Calculated properties

- trigonal Ta₃Nb₂WC₆ in P3m1, No. 156: DFT-LDA N(E) within ~0.4 eV of EF 0.376 states/eV per atom
- hexagonal TiAgGa in P6₃/mmc, No. 194: DFT (PBEsol) bulk modulus B 126 GPa